{"compound": "Ta3V2Ni", "space_group": "Cmmm", "method": "r2SCAN-L", "density of states N(E) averaged over approximately E_F ± 0.4 eV [states/eV per atom]": 1.171}
{"compound": "rhombohedral Pd₂Te₃", "space_group": "R3̄m", "method": "r²SCAN", "length of lattice vector a [Å]": 4.058, "unit cell dimension c [Å]": 50.80, "theoretical density [g/cm^3]": 8.191, "mean nearest-neighbor separation [Å]": 2.680, "shortest interatomic contact [Å]": 2.636}
{"compound": "beta-MoGe2", "space_group": "I4/mmm", "system": "Er substituting for Mo, 1 in 9", "method": "PBEsol", "remark": "doubtful", "density of states N(E) averaged over approximately E_F ± 0.4 eV [states/eV per atom]": 0.479}
{"compound": "orthorhombic AsGa₃NP(010) slab", "space_group": "Imm2", "system": "3.7 Å thick film", "method": "HSEsol", "theoretical VBM–CBM gap [eV]": 1.4}
{"compound": "FeIr3", "space_group": "P4/mmm", "system": "Cd substituting for Ir (site 1 of 2), 1 in 24", "method": "PBEsol", "length of lattice vector a [Å]": 3.778, "unit cell dimension c [Å]": 3.781, "average distance from the dopant site to its 12 nearest neighbors [Å]": 2.733, "relative change in mean atomic volume [%]": 0.964}
{"compound": "trigonal C₄Si₂Ti₅W", "space_group": "P3m1", "system": "neutral missing titanium atom (site 5 of 5), 48-atom supercell, elemental reference states", "method": "r²SCAN", "formation enthalpy [eV]": 6.5}
{"compound": "rhombohedral AlAs₃In₄N₂(112̄0) slab", "space_group": "R3m", "system": "3.9 Å thick film", "method": "PBEsol", "VBM depth below vacuum [eV]": 5.2}
{"compound": "NbVMo3", "space_group": "Cmcm", "system": "(001) surface, 4.4 Å film", "method": "BEEF-vdW", "theoretical VBM–CBM gap [eV]": 0.0}
{"compound": "monoclinic C₄SiTi₂W", "space_group": "Pm", "system": "substitutional germanium impurity at the carbon site (next to 1 Si, 2 Ti and 1 W), 1-in-16 replacement", "method": "SCAN+rVV10", "density of states N(E) averaged over approximately E_F ± 0.4 eV [states/eV per atom]": 0.332}
{"compound": "cubic H₆Li₂Pt(111) slab", "space_group": "Fm3̄m", "system": "3.8 Å thick film", "method": "r²SCAN", "electron affinity [eV]": 2.2}
{"compound": "tetragonal AgLaOSe", "space_group": "P4/nmm", "method": "LDA", "theoretical maximum gap around the Fermi energy [eV]": 1.042, "theoretical gap between the highest occupied and lowest unoccupied levels [eV]": 1.042}
{"compound": "tetragonal Ag₅MgSc₄", "space_group": "P4/mmm", "system": "substitutional yttrium impurity at the scandium site (site 2 of 2), 1-in-16 replacement", "method": "r²SCAN", "energy of substitution [eV]": 0.0}
{"compound": "trigonal AgIn₃IrPtY₃", "space_group": "P3", "system": "substitutional iron impurity at the platinum site, 1-in-6 replacement", "method": "BEEF-vdW", "density of states N(E) averaged over approximately E_F ± 0.4 eV [states/eV per atom]": 0.625, "net spin magnetisation per cell [μ_B]": 0.012, "maximum local spin moment [μ_B]": 0.004}
{"compound": "trigonal Ge₉Pd₂₅", "space_group": "P3̄", "system": "substitutional antimony impurity at the germanium site (8-fold site), 1-in-9 replacement", "method": "r2SCAN+SOC", "energy of substitution [eV]": 0.3}
{"compound": "tetragonal Si₄Ti₅", "space_group": "P4₁2₁2", "system": "substitutional zirconium impurity at the titanium site (14-fold site), 1-in-20 replacement", "method": "r²SCAN", "energy of substitution [eV]": 0.5}
{"compound": "hexagonal AlCu₃La₂", "space_group": "P6₃/mmc", "method": "BEEF-vdW", "density of states N(E) averaged over approximately E_F ± 0.4 eV [states/eV per atom]": 0.528}
{"compound": "VRuGa", "space_group": "I4mm", "system": "(110) surface, 10.6 Å film", "method": "vdW-DF2", "workfunction [eV]": 4.6}
{"compound": "trigonal ordered LaPtSb₀.₅P₀.₅", "space_group": "P3m1", "method": "PET-OMat-S (machine-learned potential)", "elastic constant C44 [GPa]": 31.43, "polycrystalline Poisson's ratio ν (Hill average)": 0.352, "longitudinal sound velocity v_l (polycrystalline) [km/s]": 3.727, "transverse elastic wave velocity in the polycrystal [km/s]": 1.779, "elastic Debye temperature θ_D [K]": 207.7}
{"compound": "monoclinic Fe₁₀Si(100) slab", "space_group": "C2/m", "system": "9.9 Å thick film", "method": "MACE-MPA-0 (machine-learned potential)", "specific surface energy [J m⁻²]": 2.8}
{"compound": "trigonal NbPV", "space_group": "P31m", "method": "r²SCAN", "length of lattice vector a [Å]": 6.568, "unit cell dimension c [Å]": 3.344}
{"compound": "PdTe2", "space_group": "P-3m1", "system": "Cd substituting for Pd, 5.56% Cd", "method": "r²SCAN", "length of lattice vector a [Å]": 4.088, "unit cell dimension c [Å]": 5.249, "average distance from the dopant site to its 6 nearest neighbors [Å]": 2.914, "relative change in mean atomic volume [%]": 0.865}
{"compound": "Pb2GeBr6", "space_group": "P-31m", "system": "sheet, 1 layer", "method": "HSE03", "VBM depth below vacuum [eV]": 7.2}
{"compound": "WMoGe2Si2", "space_group": "P4/mmm", "system": "neutral Si-on-Mo antisite, 24-atom cell", "method": "mBEEF", "density of states N(E) averaged over approximately E_F ± 0.4 eV [states/eV per atom]": 0.301}
{"compound": "monoclinic ordered In₀.₅Ga₀.₅P₀.₅Sb₀.₅(010) slab", "space_group": "Cm", "system": "8.5 Å thick film", "method": "r²SCAN", "specific surface energy [J m⁻²]": 0.5}